DFT results

When gaseous Hf(NEt2)4 (name: tetrakis(diethylamido)hafnium) is calculated with ωB97X-D3(BJ), the vibrational zero-point energy is 15.159 eV.
We ran ωB97X-D3(BJ) on gaseous SnEt4⁺ (doublet, cation of: tetraethyltin) and found that its vibrational zero-point energy is 7.061 eV.
When gaseous TiH3(SH) (name: trihydrido(sulfanyl)titanium) is calculated with ωB97X-D3(BJ), the vibrational zero-point energy is 0.713 eV, the lowest vibrational frequency in the harmonic approximation is 118 1/cm and the largest harmonic wavenumber is 2667 1/cm.
We ran ωB97X-D3(BJ) on gaseous Mo(NtBu)2(NH2)2⁺ (doublet, cation of: diamidobis(tert-butylimido)molybdenum) and found that its vibrational zero-point energy is 8.298 eV.
We ran ωB97X-D3(BJ) on gaseous SnH2(tBu)⁺ (singlet, cation of: (tert-butyl)dihydridotin) and found that its vibrational zero-point energy is 3.652 eV.
We ran ωB97X-D3(BJ) on gaseous tBuF⁺ (doublet, cation of: tert-butyl fluoride) and found that its vibrational zero-point energy is 3.259 eV.
When gaseous Fe(CO)3⁺ (quartet, cation of: tricarbonyliron) is calculated with ωB97X-D3(BJ), the vibrational zero-point energy is 0.609 eV, the lowest vibrational frequency in the harmonic approximation is 61 1/cm and the largest harmonic wavenumber is 2314 1/cm.
When gaseous Zr(NMe2)2(OH)⁻ (singlet, anion of: bis(dimethylamido)(hydroxo)zirconium) is calculated with ωB97X-D3(BJ), the vibrational zero-point energy is 4.721 eV.
We ran ωB97X-D3(BJ) on gaseous MoH6 (name: molybdenum hexahydride) and found that its vibrational zero-point energy is 1.231 eV, its lowest vibrational frequency in the harmonic approximation is 714 1/cm and its largest harmonic wavenumber is 2153 1/cm.
We ran ωB97X-D3(BJ) on gaseous SiCl3(NH3)⁻ (singlet, in loosely held pieces, anion of: amminetrichlorosilicon) and found that its vibrational zero-point energy is 1.094 eV, its lowest vibrational frequency in the harmonic approximation is 64 1/cm and its largest harmonic wavenumber is 3585 1/cm.
We ran ωB97X-D3(BJ) on gaseous WF4(NH2)⁺ (singlet, cation of: amidotetrafluorotungsten) and found that its vibrational zero-point energy is 0.994 eV, its lowest vibrational frequency in the harmonic approximation is 126 1/cm and its largest harmonic wavenumber is 3610 1/cm.
We ran ωB97X-D3(BJ) on gaseous SiH3(OSiMe3) (name: (trimethylsiloxy)silane) and found that its vibrational zero-point energy is 3.858 eV.
We ran ωB97X-D3(BJ) on gaseous Mo(NH3)⁺ (sextet, cation of: amminemolybdenum) and found that its vibrational zero-point energy is 1.047 eV, its lowest vibrational frequency in the harmonic approximation is 372 1/cm and its largest harmonic wavenumber is 3560 1/cm.
When gaseous BCl(OH)2⁺ (doublet, cation of: chlorodihydroxyborane) is calculated with ωB97X-D3(BJ), the vibrational zero-point energy is 0.897 eV, the lowest vibrational frequency in the harmonic approximation is 200 1/cm and the largest harmonic wavenumber is 3836 1/cm.
We ran ωB97X-D3(BJ) on gaseous SiCl2(OMe)⁺ (singlet, cation of: dichloro(methoxo)silicon) and found that its vibrational zero-point energy is 1.293 eV, its lowest vibrational frequency in the harmonic approximation is 82 1/cm and its largest harmonic wavenumber is 3222 1/cm.
We ran ωB97X-D3(BJ) on gaseous Ru(C2H4)(CO)4⁻ (doublet, anion of: tetracarbonyl(ethylene)ruthenium) and found that its vibrational zero-point energy is 2.329 eV.